formula  space group  system  functional  result
MnP-type rhodium monoarsenide(1 0 0) surface  -  d_slab = 11.2 Å  SevenNet-l3i5 (machine-learned potential)  surface energy 1.0 J/m²
KCuO2 (potassium cuprate(III))  -  (100) film, approximately 9 Å thick, with Rb on the outermost K sites  HISS  ionization potential 5.4 eV
intermetallic Hf4RuZn3  P4/mmm, no. 123  -  HSEsol  density of states within about 0.2 eV of the Fermi level 0.206 states/eV per atom
rubidium magnesium rhodium chloride RbMgRhCl6  P312, no. 149  Br_Cl, site fraction 1/18  DFT-HSE06  calculated widest gap near the Fermi level 3.533 eV; calculated gap between filled and empty levels 3.533 eV